Formula, Space group, System, Functional, Remark, Result
"Ru (0001), bare", -, "bis(ethylcyclopentadienyl)ruthenium adsorbed on a full inhibitor layer of 1,2,4-triazole (bound by triazole → C2H3N3*; 3.8 per nm²), less one molecule per cell,, surface cell area 1.57 nm²", rev-vdW-DF2//r2SCAN+rVV10, not checked against measurements, "adsorption energy of the intact molecule, negative when bound -0.88 eV"
a-InGaZnO4 cooled at a rate of 3 × 10¹² K/s, -, "Ga atom (neighbours O at 1.86, 1.86, 2.10 and 2.12 Å; H at 1.61 Å; nearest metal Zn at 3.09 Å; 1.5 Å from the defect) at an O vacancy holding one H (charge +1; as H on metal; the missing O was bonded to 1 In and 2 Ga; nearest metals Ga at 1.5 Å, Ga at 2.0 Å, In at 2.5 Å, In at 3.2 Å and Ga at 3.6 Å)", HSE06 ΔSCF on r2SCAN geometries, "not checked against measurements; a learned potential made the glass; includes a lasting rearrangement of the glass; without the cell's charged background, about 0.2 eV higher per unit of positive charge", "Ga 2p chemical shift in binding energy, referenced to the average of all Ga sites in the defect-free film 0.45 eV"
*CH3CHCH → *CH2CHCH + *H on RuAl(100) (Al-terminated), -, -, harmonic transition-state theory on r2SCAN+rVV10//rev-vdW-DF2, the same calculation in rev-vdW-DF2 missed its lab check on barriers, "log10 of the forward rate constant in s⁻¹ at 200 °C -1.6; log10 of the forward rate constant in s⁻¹ at 300 °C 0.6; log10 of the forward rate constant in s⁻¹ at 400 °C 2.2; log10 of the reverse rate coefficient in s⁻¹ per surface site at 300 °C, for unit coverages of the reacting species 4.0"
gaseous SnEtCl3, -, name: trichloro(ethyl)tin, ωB97X-D3(BJ), -, distance between the central Sn atom and a coordinating C atom 2.112 Å; distance between the central Sn atom and a coordinating Cl atom 2.301 Å; minimum C-Sn-Cl angle 111 °; widest C–Sn–Cl angle 114 °; narrowest Cl–Sn–Cl angle 106 °; maximum bond angle θ(Cl-Sn-Cl) 107 °
the reaction SiHI* → SiH* + I* on Ni/Si-terminated NiSi(111), -, -, optB88-vdW//rev-vdW-DF2, not checked against measurements, reaction energy with each species adsorbed separately -0.82 eV
Tl, "Im-3m, #229", DFT-r2SCAN optimised crystal structure, HSE06 + Boltzmann transport with a constant mean free path, the same calculation in r2SCAN missed its lab check; the lattice has imaginary phonons at 295 K in one or more functionals, Hall carrier density at 295 K from the absolute value of the average Hall coefficient 11.0 ×10²² cm⁻³; Hall mobility μ_H at 295 K per nanometer of mean free path 0.598 cm²/Vs
c-Si, -, "complex of a substitutional C impurity and a substitutional Au impurity (C_{Si}–Au_{Si}), charge -1, spin 1, about C3v symmetry, nucleus: Si with 4 Si at 2.36 Å, 7.69 Å from the atom with the most spin, mean of 6 alike", r2SCAN on HSE06 geometries, the isotropic part lacks core polarization, ²⁹Si isotropic hyperfine coupling constant -4.86 MHz; ²⁹Si anisotropic HFCC A_aniso (A∥ = A_iso + 2A_aniso) -0.97 MHz
gas-phase formation of BBr2I and HBr from BBr3 and HI by protonolysis, -, -, PBE0-D3(BJ)//ωB97X-D3(BJ), the same calculation in ωB97M-V missed its lab check on activation energies, enthalpy barrier at 298 K with respect to the free reactants on the singlet potential energy surface 69.3 kJ/mol
the gas-phase ligand exchange CoCl2 + Al(CH3)3 → Co(CH3)Cl + Al(CH3)2Cl, -, -, PW6B95-D3(BJ)//ωB97X-D3(BJ), not checked against measurements, ΔH_rxn at 298 K -7.3 kJ/mol
solid Ga(C5H13N3)H3 (C5H13N3 has SMILES CN(C)C(=N)N(C)C), -, "molecular crystal, space group P21/c, Z = 4 in the primitive cell", r2SCAN-D4//rev-vdW-DF2, the same calculation in rev-vdW-DF2 missed its lab check on differences between like compounds, "energy of sublimation in the static-lattice approximation 105.0 kJ/mol; subl. enthalpy (298 K, ΔE_static − 2RT approximation) 100.1 kJ/mol; D4 London dispersion contribution to the sublimation energy (no vibrations) 43.2 kJ/mol"
bulk Ge (Fd-3m) containing N_Ge defects at a site fraction of 0.781% (3.4×10²⁰ cm⁻³), -, "neutral dopants in a periodic supercell, undoped r2SCAN lattice parameters", r²SCAN, -, average relative lattice constant change expected on relaxing the supercell -0.238 %; linear lattice strain per unit dopant concentration -6.96 Å3
a-In–Ga–Zn–O with cation ratio In:Ga:Zn = 5:1:3, -, "O atom (of a hydroxyl; neighbours In at 2.16 Å (which has 6 O), In at 2.17 Å (6 O), In at 2.38 Å (5 O); H at 1.003 Å; 1.0 Å from the defect) at interstitial H (charge +1; as a hydroxyl; nearest metals Zn at 2.4 Å, In at 2.7 Å, In at 2.9 Å, In at 2.9 Å and In at 2.9 Å), 1 eV broadening applied, energy calibrant: measured ZnO peak", LAK with a full core hole on r2SCAN geometries, such values missed their lab check; a learned potential made the glass; includes a lasting rearrangement of the glass, "O K-edge absorption onset at a cross section of 0.25 Mb 533.02 eV; centre of gravity of the oxygen K-edge X-ray absorption spectrum over 528–548 eV 539.75 eV; oxygen K-edge absorption peak energy (1st of 3 peaks) 534.2 eV; E_peak (O K-edge XAS, 2nd of 3 peaks) 540.2 eV; E_peak (O K-edge absorption, peak 3 of 3) 547.0 eV"
ScCl + Cl⁺ + 2e⁻ channel in the electron ionization of gas-phase ScCl2, -, -, r2SCAN-D4//ωB97X-D3(BJ), not checked against measurements; a ground state's spin is unsure, minimum energy thermochemically required for the reaction at 0 K 18.10 eV
gaseous cyclohexene, -, "C atom (bonded to 2 H and 2 C; C-C 1.53 Å; one of 2 alike), isolated molecule", r2SCAN on r2SCAN+rVV10 geometries, -, "initial-state Bader charge of C (no core hole) 0.05 e; Q_Bader of C (final state, incl. core-hole charge) -1.07 e"
adsorbed CH3Cl on Si-terminated C54-TiSi2(111), -, -, detailed balance with unit sticking on optB88-vdW//rev-vdW-DF2, the same calculation in rev-vdW-DF2 missed its lab check on binding energies, common logarithm of the desorption rate coefficient k_des in s⁻¹ at 200 °C 12.1; common logarithm of the desorption rate coefficient k_des in s⁻¹ at 300 °C 12.5; common logarithm of the desorption rate coefficient k_des in s⁻¹ at 400 °C 12.8
gas-phase oxidative addition RhCp(CO) + CH3OH → RhH(CH3O)Cp(CO), -, -, PBE0-D3(BJ)//ωB97X-D3(BJ), the same calculation in ωB97M-V missed its lab check on activation energies, enthalpy barrier at 298 K with respect to the free reactants on the singlet potential energy surface 3.1 kJ/mol
the reaction H2O* + O* → 2 OH* on Al/Co-terminated CoAl(110), -, -, optB88-vdW//rev-vdW-DF2, not checked against measurements, reaction energy with each species adsorbed separately -0.46 eV
SiO2, "P3121, #152", "α-quartz structure, uniaxial strain perpendicular to the (0001) plane, in-plane lattice parameters fixed", GGA-PBEsol, not checked against measurements; another distortion may set in much earlier, uniaxial-strain ideal strength σ_ideal at the first Cauchy stress maximum 56.9 GPa; engineering strain corresponding to the ideal tensile strength 40.4 %
the gas-phase reaction AlCl2(NHMe) → AlHCl2 + HN=CH2, -, -, ωB97M-V//PBE0-D3(BJ), not checked against measurements, enthalpy of reaction at 298 K 197.6 kJ/mol; Gibbs energy change on reaction at 298 K and 1 bar 151 kJ/mol; Gibbs energy change on reaction at 500 K and 1 bar 119 kJ/mol; Gibbs energy change on reaction at 700 K and 1 bar 88 kJ/mol
alpha-Ga2O3, R-3c, "vacancy on O's site, neutral", GGA-PBEsol, a lower structure may have been missed; this charge state may not be the stable one, distance from the vacancy to the nearest Ga atom 1.62 Å; radial distance r from the vacancy to the 2nd nearest of its neighbouring Ga atoms 1.67 Å; radial distance r from the vacancy to its 3rd to 4th nearest gallium atoms 2.19 Å
a-In-Ga-O (cation ratio In:Ga = 2:1), -, "O atom (bonded to 3 In and 1 Ga; 2.69 Å from the defect) at an O vacancy (charge +2; the missing O was bonded to 1 In and 2 Ga; nearest metals Ga at 2.3 Å, Ga at 2.4 Å, In at 2.4 Å, Ga at 3.1 Å and Ga at 3.1 Å)", LAK on r2SCAN geometries, "such values missed their lab check; a learned potential made the glass; the structure isn't a minimum in HSE06; includes a lasting rearrangement of the glass; the sign means little, as η is near 1", C_Q (e²qQ/h) of ¹⁷O -2.99 MHz
β-Si3N4, P63/m, "C on Si's site next to Hf on Si's site, charge -1, C1 but nearly Cs symmetry, atom: the defect's C, with 3 N as neighbours", r²SCAN, -, "ω_E (stiffest axis, all other atoms clamped) 1040 cm^-1; second-highest vibrational wavenumber from the single-atom partial Hessian (all other atoms frozen) 852 cm^-1; lowest principal Einstein frequency of the atom with the rest of the lattice held fixed 433 cm^-1"
wurtzite-type ZnO, -, "(0001) film with ε_xx = ε_yy = -3% in the film plane, all dipoles reversed together via the layered hexagonal structure", DFT-LDA, -, P_sp (half the switching charge along c) 102.2 μC cm⁻²
gaseous BMe2(O2CH), -, name: (formato)dimethylborane, B2GP-PLYP-D3(BJ)//ωB97X-D3(BJ), not checked against measurements, ionization energy without geometry relaxation 11.05 eV; adiabatic ionisation potential (AIP) 9.86 eV